Simulation summary

* nine-layer rhombohedral barium ruthenate, -3.6% uniaxial deformation along [11$\bar{2}$0], cell otherwise fixed: r2SCAN strain energy 11.77 meV per atom, uniaxial stress (tension positive) -7.938 GPa
* aluminum nitride (AlN), biaxial ε$_{∥}$ = -2.4%, (11$\bar{2}$0) plane: LDA strain energy 14.90 meV per atom, mean in-plane stress σ$_{∥}$ (positive = tensile) -9.702 GPa
* ScAuO$_{2}$ (R$\bar{3}$m, rhombohedral), ε$_{biax}$ = +3% in the (0001) plane, all other strains zero: MACE-MPA-0+D3(BJ) (machine-learned potential) strain energy 18.72 meV per atom, mean in-plane stress σ$_{∥}$ (positive = tensile) 6.866 GPa
* zinc blende boron phosphide, +3% shear, axes [110] and [001]: GFN1-xTB (tight binding) strain energy 5.332 meV per atom, shear stress 4.763 GPa
* Cs$_{2}$GeP$_{2}$ (Ibam, orthorhombic), biaxial ε$_{∥}$ = -2.4%, (100) plane: r2SCAN+SOC strain energy 7.181 meV per atom, mean in-plane stress σ$_{∥}$ (positive = tensile) -1.409 GPa
* hexagonal gallium(III) sulfide, ε$_{biax}$ = +2% in the (11$\bar{2}$0) plane, all other strains zero: PBEsol strain energy 4.972 meV per atom, mean in-plane stress σ$_{∥}$ (positive = tensile) 1.778 GPa
* scandium iodide (ScI$_{3}$) (R$\bar{3}$, rhombohedral), ε$_{biax}$ = +3% in the (0001) plane, all other strains zero: LDA strain energy 7.847 meV per atom, mean in-plane stress σ$_{∥}$ (positive = tensile) 1.133 GPa
* Ir$_{2}$SbAsSe$_{2}$ (P2$_{1}$, monoclinic), -1.5% uniaxial strain parallel to [001]: PBEsol strain energy 3.833 meV per atom, uniaxial stress (tension positive) -4.429 GPa
* ordered In$_{0.25}$Ga$_{0.5}$Al$_{0.25}$Sb (P$\bar{4}$2m, tetragonal), biaxial ε$_{∥}$ = -1%, (001) plane: r2SCAN+rVV10 strain energy 1.535 meV per atom, mean in-plane stress σ$_{∥}$ (positive = tensile) -0.829 GPa
* Ti4Ni4In2BiSb (I-4), -1.5% biaxial strain in the (001) plane, other dimensions held: CHGNet 0.3.0 (machine-learned potential) strain energy 7.492 meV per atom, mean in-plane stress σ$_{∥}$ (positive = tensile) -4.563 GPa
* GaAlB2N4 (R3m), +1% biaxial strain in the (0001) plane: PET-MAD-S 1.6 (machine-learned potential) strain energy 2.975 meV per atom, mean in-plane stress σ$_{∥}$ (positive = tensile) 5.593 GPa
* Sr$_{2}$CuInO$_{3}$S (P4/nmm, tetragonal), biaxial ε$_{∥}$ = +1.6%, (001) plane: vdW-DF3-opt1 strain energy 4.004 meV per atom, mean in-plane stress σ$_{∥}$ (positive = tensile) 2.721 GPa
* lead telluride (PbTe) (P6$_{3}$/mmc, hexagonal), biaxial ε$_{∥}$ = -1.2%, (11$\bar{2}$0) plane: MACE-MPA-0 (machine-learned potential) strain energy 1.956 meV per atom, mean in-plane stress σ$_{∥}$ (positive = tensile) -0.727 GPa
* ordered Sn$_{0.125}$Ge$_{0.25}$Si$_{0.625}$ (Pmm2, orthorhombic), biaxial ε$_{∥}$ = -2.4%, (100) plane: OFR2 strain energy 16.30 meV per atom, mean in-plane stress σ$_{∥}$ (positive = tensile) -4.532 GPa
* InAl$_{2}$N$_{3}$ (P3m1, trigonal), +1% uniaxial strain parallel to [0001]: PET-OMat-S (machine-learned potential) strain energy 1.254 meV per atom, uniaxial stress (tension positive) 3.306 GPa
* ordered Sc$_{0.5}$In$_{0.25}$Ga$_{0.25}$N (P3m1, trigonal), -0.8% uniaxial strain parallel to [0001]: r2SCAN strain energy 0.314 meV per atom, uniaxial stress (tension positive) -0.771 GPa